First-principles data

WOCl4 on an otherwise clean W(110) surface, coverage 0.88 per nm², intact | r²SCAN+rVV10 (remark: partly dissociated, with a bond stretched by over 18%; at best metastable, as a reacted form is lower in r2SCAN+rVV10) | shortest W–W adsorbate–surface bond 2.63 angstrom | minimum Cl-W distance between adsorbate Cl and surface W 2.44 angstrom | minimum O-W distance between adsorbate O and surface W 2.06 angstrom | maximum adsorption-induced W–O bond length change 0.415 angstrom | maximum adsorption-induced W–Cl bond length change 0.228 angstrom